We ran r²SCAN on Au$_{6}$Bi$_{5}$In (space group R32) (remark: doubtful) and found that its mixing energy relative to AuBi and AuIn in the P63/mmc structure is 7.263 meV/atom.
When Au$_{6}$BiIn$_{5}$ (space group R32) is calculated with vdW-DF-cx (remark: doubtful: it includes the strain energy of another functional's geometry), the mixing energy relative to AuBi and AuIn in the P63/mmc structure is -0.580 meV/atom.